Computed values

Q: What does LDA give for ordered Ba0.75Sr0.25Te (Pm-3m, no. 221) (uniaxial [110] strain of -2%)?
A: The harmonic mean of the directional hole effective masses is 0.317 m0, the elastic strain energy is 1.968 meV per atom and the uniaxial stress σ (positive in tension) is -0.800 GPa.

Task: estimate the MACE-MPA-0 (machine-learned potential) result for InGaNAs (Pm, no. 6) (-0.5% (001) biaxial strain).
Answer: elastic strain energy 0.365 meV per atom and mean in-plane normal stress in the tension-positive convention -0.601 GPa

Q: What does PET-MAD-S 1.6 (machine-learned potential) give for bismuth trioxide (Fdd2, no. 43) (+2% (010) biaxial strain)?
A: The elastic strain energy is 2.740 meV per atom and the mean in-plane normal stress in the tension-positive convention is 1.271 GPa.

Task: estimate the LDA (VWN) result for a two-dimensional (2D) nanosheet of GeSc2Te4.
Answer: computed bandgap energy 0.74 eV

Task: estimate the PBE+D3(BJ) result for ScAu2P2As (P-6m2, no. 187).
Answer: density of states N(E) averaged over approximately E_F ± 0.2 eV 0.287 states/eV per atom

Task: estimate the LDA result for Sb2AsPO8 (C2, no. 5).
Answer: computed bandgap energy 3.25 eV

Q: What does GW (G0W0@PBE) give for GaAl2Sb3 (P3m1, no. 156)?
A: The computed bandgap energy is 0.81 eV.

Task: estimate the LDA result for ordered Ba0.5Sr0.5ZrO3 (Amm2, no. 38) (initial space group Cm) (remark: doubtful: it includes the strain energy of another functional's geometry).
Answer: heat of formation -3.63 eV atom⁻¹

Task: estimate the GGA-PBE result for ordered InP0.25As0.75 (R3m, no. 160).
Answer: heat of formation -0.23 eV atom⁻¹

Q: What does GGA-PBE give for ordered In1.5Ga1.5N2Sb (Cm, no. 8) (remark: doubtful: it includes the strain energy of another functional's geometry)?
A: The heat of formation is 0.10 eV atom⁻¹.

Q: What does GGA-PBEsol give for Pb4S2SeTe (P3m1)?
A: The harmonic mean of the directional hole effective masses is 0.419 m0.

Task: estimate the GGA-PBE result for MgZr11Si8 (P4/m, no. 83).
Answer: mean atomic volume 18.6 Å^3/atom

Experiment gives unstrained CdTe (F-43m) a hole mass of 0.72 m_e.
Task: estimate the r²SCAN+rVV10 result for hexagonal cadmium(II) telluride (+3% (0001) biaxial strain).
Answer: harmonic mean of the directional hole effective masses 0.194 m0

Task: estimate the r²SCAN result for β-TaNO (uniaxial [001] strain of -2.4%).
Answer: electron effective mass m* 0.90 m0

Q: What does PBE+D3(BJ) give for ZrV2SSe5 (P3m1) (-3.6% biaxial strain in the (0001) plane, other dimensions held)?
A: The density of states N(E) averaged over approximately E_F ± 0.2 eV is 0.476 states/eV per atom, the spin polarization around the Fermi energy is 0.61 %, the largest on-site spin moment is 0.675 Bohr magnetons, the elastic strain energy is 20.07 meV per atom and the mean in-plane normal stress in the tension-positive convention is -4.726 GPa.

Q: What does GFN1-xTB (tight binding) give for ordered In0.8Al0.2P0.6As0.4 (R3m, no. 160) (-0.8% (0001) biaxial strain)?
A: The mean atomic volume is 25.3 Å^3/atom.